DFT results

formula & symmetry & system & functional & remark & result \\
\hline
In4AsP3 & No. 215 & P-site Si (Si_P), atomically ordered alloy & HSE06 & not converged with the cell's size; not checked against measurements & acceptor ionization energy (0/-) 0.07 eV; charge-state transition level (0/-) under the CBM 1.07 eV \\
adatom of Se on the Se face on free-standing monolayer WSSe (Janus 2H) & - & - & dielectric-dependent range-separated hybrid r2SCAN & such values missed their lab check & acceptor ionization energy (0/-) 2.52 eV; charge-state transition level (0/-) under the CBM 0.24 eV; defect level ε(0/-1) with respect to the vacuum level -3.59 eV \\
Mo-site Re in free-standing 2H-MoSe2 single layer & - & - & HSE06 & such values missed their lab check & charge-state transition level (+/0) referenced to the VBM 1.25 eV; donor ionization energy (+/0) 0.73 eV; defect level ε(+1/0) with respect to the vacuum level -4.48 eV; acceptor ionization energy (0/-) 2.01 eV; charge-state transition level (0/-) under the CBM -0.03 eV; defect level ε(0/-1) with respect to the vacuum level -3.71 eV \\
Nb_Mo in freestanding 1L MoS2 (2H phase, biaxial strain ε = −2%) & - & - & r2SCAN+rVV10 & such values missed their lab check & acceptor ionization energy (0/-) 0.49 eV; charge-state transition level (0/-) under the CBM 1.53 eV; defect level ε(0/-1) with respect to the vacuum level -5.61 eV \\
beta-silicon nitride & - & N self-interstitial (N_i), total spin moment of 0 μB in the +1 charge state and 1 μB in the 0 charge state & HISS & this method missed its lab check & charge-state transition level (+/0) referenced to the VBM 1.56 eV; donor ionization energy (+/0) 5.06 eV \\
Mo-site Mn in free-standing 2H-MoTe2 single layer & - & - & rev-vdW-DF2 & its spin or shape changed in this method; such values missed their lab check & charge-state transition level (-/2-) referenced to the VBM 1.65 eV; charge-state transition level (-/2-) under the CBM -0.54 eV; defect level ε(-1/-2) with respect to the vacuum level -3.43 eV \\
w-aluminum nitride & - & missing N atom (v_N), ground-state configuration in each charge state & r2SCAN & the spin is unsure; not checked against measurements & acceptor ionization energy (0/-) 4.30 eV; pressure coefficient of the (0/-1) transition level relative to the valence band maximum 9 meV/GPa; d(E_C − E_T)/dp, 0/-1 level 33 meV/GPa \\
rutile (titanium dioxide) & - & Ti-site Ag (Ag_Ti), total spin moment of 0 μB in the +1 charge state and 1 μB in the 0 charge state & HSE06 & the same atoms are lower as another defect; depends on the cell's size & charge-state transition level (+/0) referenced to the VBM 0.68 eV; donor ionization energy (+/0) 2.74 eV \\